Computed values

MnGa2O4 in P-3m1, #164 by rVV10 (remark: not the ground state) => magnetic moment 0.7 μB per atom